DFT results

compound, symmetry, system, theory, result
Sr4Sn3Si, "Pmm2, no. 25", under uniaxial strain of +1.5% in the [001] direction, MACE-MPA-0 (machine-learned potential), strain energy 1.446 meV/atom; stress along the uniaxial loading direction (positive for tension) 0.921 GPa
double perovskite NaLa2TaO6, -, +3% [010]/[001] shear strain, PBEsol, strain energy 2.474 meV/atom; shearing stress 1.925 GPa
Ti, "P6/mmm, no. 191", "uniaxial strain ∥ [0001]: +1%, transverse dimensions constant", PET-OMat-S (machine-learned potential), strain energy 1.477 meV/atom; stress along the uniaxial loading direction (positive for tension) 2.716 GPa
PbGe2Si5, "Pmm2, no. 25", under uniaxial strain of +2.4% in the [001] direction, PBEsol, strain energy 3.699 meV/atom; stress along the uniaxial loading direction (positive for tension) 2.290 GPa
AgBC4N4, "P-43m, no. 215", -0.8% (001) biaxial strain, LDA, strain energy 0.046 meV/atom; mean biaxial stress (tension positive) -0.055 GPa
SnPt2S2Se4, P3m1, -1.2% uniaxial strain along [1-100], r²SCAN+D3(BJ), strain energy 1.190 meV/atom; stress along the uniaxial loading direction (positive for tension) -1.481 GPa
bcc Cr, -, +0.5% (001) biaxial strain, PET-MAD-S 1.6 (machine-learned potential), strain energy 0.780 meV/atom; mean biaxial stress (tension positive) 2.110 GPa
Mn3Ir, I4/mmm, +1.2% biaxial strain in the (001) plane, MACE-MPA-0 (machine-learned potential), strain energy 2.280 meV/atom; mean biaxial stress (tension positive) 2.342 GPa